DFT results

LaY3N4 in Pmn21 | r2SCAN | cell volume per atom: 18.3 Å³/atom
Ca$_{3}$SiO$_{4}$(O$_{2}$) in Pnma, no. 62, non-spin-polarized | r2SCAN+rVV10 | cell volume per atom: 12.8 Å³/atom
Sr$_{2}$CaHgMo$_{4}$O$_{16}$ in P$\bar{4}$, no. 81 | r2SCAN+rVV10 | cell volume per atom: 13.6 Å³/atom
MgBe$_{2}$S$_{3}$ in R3m, no. 160 | HSE06 | cell volume per atom: 16.0 Å³/atom